Within optB86b-vdW, an atomically thin sheet of 1T-hafnium disulfide (2 monolayers) is found to have a hole mass (harmonic mean over directions) of 0.259 m_e.

YScInN3 (space group Imm2) was studied in r²SCAN, where its calculated band gap equals 1.61 eV.

Within PBE, Cl on the S site (ClS) in a sheet of HfSSe (1 out of 12) is found to have a lattice constant a of 3.714 Å, a height between the outermost atoms of 3.119 Å, a mean distance from the doped site to its 3 nearest neighbours of 2.730 Å and a change in area per atom of -0.423 %.

Fe5PtNi4 (space group P2/m) was studied in EAM (force field), where its shear modulus (Hill average) equals 50.00 GPa and its Young's modulus (Hill average) equals 134.9 GPa.

Within SevenNet-l3i5+D3(BJ) (machine-learned potential), ordered W0.25Mo0.75Se0.25S1.25Te0.5 (space group Pm) is found to have a bulk modulus of 58 GPa.

Within LAK, a neutral vacancy on the N sublattice (VN) in HfNbCN (space group R3m) (28-atom supercell) is found to have a density of states within about 0.4 eV of the Fermi level of 0.338 states/eV per atom.

Ni2Cu5 (space group C2/m) was studied in EAM (force field), where its volume equals 11.7 Å³ per atom.

ordered Si2.5Ge0.5N4 (space group R-3m) was studied in PBE, where its static permittivity equals 13.6.

Within MACE-MPA-0 (machine-learned potential), α-tin monoxide (space group P4/nmm) (remark: doubtful: it includes the strain energy of another functional's geometry) is found to have an energy of formation of -1.40 eV per atom. In experiments on it, the formation enthalpy is -286 kJ/mol, or -1.48 eV/atom (tetragonal).

Within PBE, Se on the N site (SeN) (site 2 of 4) in ordered Ta0.5Nb0.5N (space group Pmm2) (1 out of 12) is found to have a density of states within about 0.4 eV of the Fermi level of 0.117 states/eV per atom.

Within r2SCAN+D3(BJ), TaNbW2Se3S5 (space group Pm) is found to have an energy of formation of -0.98 eV per atom.

A neutral vacancy on the In sublattice (VIn) in ordered In0.4Al0.6As (space group Cm) (30-atom supercell) was studied in HSE03, where its calculated widest gap near the Fermi level equals 1.006 eV and its calculated gap between filled and empty levels equals 0.000 eV.